Calculated properties

rev-vdW-DF2 gives CoZnPt2O4 (space group P2/m) (-3% (100) biaxial strain) a N(E) within ~0.2 eV of EF of 0.573 states/eV per atom. GGA-PBE gives B2 YMg (space group Pm-3m) a N(E) within ~0.2 eV of EF of 1.233 states/eV per atom, a mean carrier speed at the Fermi energy of 2.942 10⁵ m/s, an unscreened plasma energy averaged over polarisation directions of 3.803 eV and a ⟨ρλ⟩ (orientational average) of 11.16 10⁻¹⁶ Ω m². GGA-PBE gives ordered Ta0.5Nb0.5N (space group P-6m2) a N(E) within ~0.2 eV of EF of 0.194 states/eV per atom and a mean carrier speed at the Fermi energy of 4.285 10⁵ m/s. GGA-PBEsol predicts that NbTiZrN3 (space group Imm2) (-2.4% (001) biaxial strain) has a N(E) within ~0.2 eV of EF of 0.373 states/eV per atom, an elastic strain energy of 22.56 meV per atom and a mean in-plane normal stress in the tension-positive convention of -14.57 GPa. RPBE predicts that SnSi4C3Ge2 (space group P3m1) (at 10 GPa) has a N(E) within ~0.2 eV of EF of 0.163 states/eV per atom. r²SCAN gives InAuSe2 (space group P3m1) (lattice fixed to that of AuInS2) a N(E) within ~0.2 eV of EF of 0.153 states/eV per atom and a mean carrier speed at the Fermi energy of 3.688 10⁵ m/s. GGA-PBEsol gives Sr2CuSbO6 (space group Fm-3m) (+1% uniaxial strain along [001]) a N(E) within ~0.2 eV of EF of 0.332 states/eV per atom, a maximum site-projected spin moment of 0.000 μB, an elastic strain energy of 0.269 meV per atom and a uniaxial stress (tension positive) of 0.616 GPa. GGA-PBEsol predicts that LiSi2 (space group P-3m1) has a N(E) within ~0.2 eV of EF of 0.387 states/eV per atom and a mean carrier speed at the Fermi energy of 5.617 10⁵ m/s. vdW-DF predicts that beta-Sn (space group I41/amd) has a N(E) within ~0.2 eV of EF of 0.570 states/eV per atom and a mean carrier speed at the Fermi energy of 11.39 10⁵ m/s. revTPSS gives Al2Ba (space group Fd-3m) a N(E) within ~0.2 eV of EF of 0.560 states/eV per atom. When Ni (Fm-3m) is measured, the ordered moment is 0.6 μB (fcc, for Ni, 0 K, neutron diffraction). RPBE predicts that Ni (space group Fm-3m) has a N(E) within ~0.2 eV of EF of 1.781 states/eV per atom, a mean carrier speed at the Fermi energy of 2.725 10⁵ m/s, a spin polarization around the Fermi energy of -80.15 % and a maximum site-projected spin moment of 0.643 μB. LDA gives NiPdPt2Fe2 (space group Cm) (uniaxial strain ε = +1.2% along [100]) a N(E) within ~0.2 eV of EF of 0.970 states/eV per atom, a spin polarization around the Fermi energy of -41.99 %, a maximum site-projected spin moment of 2.782 μB, an elastic strain energy of 1.307 meV per atom and a uniaxial stress (tension positive) of 2.818 GPa. r²SCAN predicts that PbSi3C3Sn (space group P3m1) (+0.8% (0001) biaxial strain) (remark: doubtful: the k-mesh, or the interpolation on it, may be too coarse) has a N(E) within ~0.2 eV of EF of 0.185 states/eV per atom. rev-vdW-DF2 predicts that ReZrS2Te2 (space group P-6m2) (at p = 1.5 GPa) has a N(E) within ~0.2 eV of EF of 0.929 states/eV per atom. GGA-PBE predicts that Sn2CSi (space group P3m1) ([0001] axis strained by +2.4%, remaining dimensions unchanged) has a N(E) within ~0.2 eV of EF of 0.192 states/eV per atom, a mean carrier speed at the Fermi energy of 3.823 10⁵ m/s, an elastic strain energy of 6.081 meV per atom and a uniaxial stress (tension positive) of 3.794 GPa. r²SCAN gives B19 TiPd (space group Pmma) a N(E) within ~0.2 eV of EF of 1.035 states/eV per atom, a mean carrier speed at the Fermi energy of 3.174 10⁵ m/s and an energy relative to the CsCl-type phase of -89.18 meV per atom. LAK predicts that NbTaHfC3 (space group I4mm) has a N(E) within ~0.2 eV of EF of 0.309 states/eV per atom. r²SCAN predicts that 1T-PdTe2 (-1% (0001) biaxial strain) has a N(E) within ~0.2 eV of EF of 0.456 states/eV per atom, an elastic strain energy of 1.992 meV per atom and a mean in-plane normal stress in the tension-positive convention of -1.292 GPa. LAK gives RuTiSrBaO6 (space group P4mm) (-2.25% (110) biaxial strain) a N(E) within ~0.2 eV of EF of 0.136 states/eV per atom. vdW-DF-cx predicts that PbCdAsCl (space group P3m1) (at p = 4.5 GPa) has a N(E) within ~0.2 eV of EF of 0.198 states/eV per atom. LDA gives SiGa (space group Fm-3m) a N(E) within ~0.2 eV of EF of 0.410 states/eV per atom, a mean carrier speed at the Fermi energy of 13.57 10⁵ m/s and a total-energy difference E − E_I-4m2 of 45.93 meV per atom. GGA-PBEsol gives Au3Sn2Cu2Al2 (space group P3m1) a N(E) within ~0.2 eV of EF of 0.318 states/eV per atom. r²SCAN+D4 predicts that Cu3Te2 (space group P4mm) (+4.5% (001) biaxial strain) has a N(E) within ~0.2 eV of EF of 0.458 states/eV per atom. optB88-vdW predicts that InBN2 (space group P-6m2) has a N(E) within ~0.2 eV of EF of 0.109 states/eV per atom.